DFT results

When the conversion of aqueous [Ni(CH₂N₅)(H₂O)₅]⁺ and CH₂N₅⁻ into dissolved [Ni(CH₂N₅)₂(H₂O)₄] plus H₂O (ligand, in any protonation state: 5-aminotetrazolate) is calculated with PBE0-D3(BJ)/SMD//B3LYP-D4 with 12 explicit outer waters (remark: the same calculation in ωB97M-V/SMD missed its lab check; the method's mean absolute error on like measurements is 2.2 log units), the log10 of the binding constant at 25 °C is 3.6. We ran PBEsol ΔSCF on r2SCAN+rVV10 geometries on a surface O atom (bonded to 3 In, and to Hf of the adsorbate; 0.6 Å below the adsorbate-free surface's top heavy atom) beside the adsorbed product of the step O-H* + Hf(NEtMe)4 → O-Hf(NEtMe)3* + HNEtMe on hydroxyl-terminated bixbyite In₂O₃(111) with 3.4 bridging OH groups per square nanometer (0.56 nm⁻² coverage) (remark: its lab check passed, but had no case like this; the product may have lower forms) and found that its core-level O 1s binding energy (from the vacuum level of the adsorbate-free surface, calibrated to one measured line) is 534.00 eV and its core-level O 1s binding-energy shift (relative to the substrate's own line) is -0.06 eV.